When the (010) surface of YO(NO3) (Pcca) is calculated with r²SCAN+rVV10, the semilocal EA is 5.00 eV and the ionisation energy I at the semilocal level is 8.30 eV.
We ran r²SCAN on the (311) surface plane of diamond (carbon) and found that its semilocal EA is 2.03 eV and its ionisation energy I at the semilocal level is 6.39 eV. Experimentally, C (diamond, Fd-3m) has an electron affinity of -1.3 eV (single crystal, hydrogen-terminated surface, not bare) and an ionisation energy of 6.02 eV (298 K, photoelectric threshold).
We ran r²SCAN+rVV10 on the (010) surface of GaAlS3 (Cc) and found that its semilocal EA is 3.46 eV and its ionisation energy I at the semilocal level is 6.30 eV.
We ran r²SCAN+rVV10 on the magnesium gallium selenide (0001) surface (R-3m, #166) and found that its semilocal EA is 4.41 eV and its ionisation energy I at the semilocal level is 5.30 eV.
When the BiClO3Ti (001) surface (C2/m, #12) is calculated with r²SCAN+rVV10, the semilocal EA is 4.28 eV and the ionisation energy I at the semilocal level is 7.10 eV.
When the cadmium bromide (0001) surface (R-3m, #166) is calculated with r²SCAN+rVV10, the semilocal EA is 4.05 eV and the ionisation energy I at the semilocal level is 7.52 eV.
We ran r²SCAN+rVV10 on the Cd2F6Pb (11-20) surface (P-31m, #162) and found that its semilocal EA is 3.23 eV and its ionisation energy I at the semilocal level is 7.04 eV.
When the molybdenum dibromide dioxide (100) surface (Cc, #9) is calculated with r²SCAN+rVV10, the semilocal EA is 5.66 eV and the ionisation energy I at the semilocal level is 7.23 eV.